Zr3CAs (space group No. 63) was studied in PET-OMAD-S (machine-learned potential), where its lowest q = 0 optical phonon frequency ν_opt (minus sign if imaginary) equals 112.0 cm-1.
HfWSi2C4 (space group P3m1) was studied in PBEsol, where its lowest q = 0 optical phonon frequency ν_opt (minus sign if imaginary) equals 50.37 cm-1.
Within PBEsol, RbMgAgTe2 (space group No. 119) is found to have a lowest q = 0 optical phonon frequency ν_opt (minus sign if imaginary) of 47.28 cm-1.
CaIrSn (space group No. 129) was studied in PBEsol, where its lowest q = 0 optical phonon frequency ν_opt (minus sign if imaginary) equals 84.47 cm-1.
Co2NiAg (space group P4mm) was studied in MACE-MPA-0 (machine-learned potential), where its lowest q = 0 optical phonon frequency ν_opt (minus sign if imaginary) equals 88.57 cm-1.
FeCoPd4 (space group No. 123) was studied in PET-OMat-S (machine-learned potential), where its lowest q = 0 optical phonon frequency ν_opt (minus sign if imaginary) equals 76.24 cm-1.
Hf6Zn7 (space group No. 166) was studied in SevenNet-0 (machine-learned potential), where its lowest q = 0 optical phonon frequency ν_opt (minus sign if imaginary) equals 50.39 cm-1.
Within rev-vdW-DF2, VTeI (space group No. 11) is found to have a lowest q = 0 optical phonon frequency ν_opt (minus sign if imaginary) of 82.81 cm-1.